gallium selenide (GaSe), sheet, bilayer, 180° twist, Se on top of Ga by PBEsol+D3(BJ) => calculated E_gap 1.62 eV